Crystal	Space group	Functional	Energy offset between the first and second valence bands [eV]
magnesium zinc sulfide MgZn2S3	Imm2, no. 44	r2SCAN meta-GGA	0.00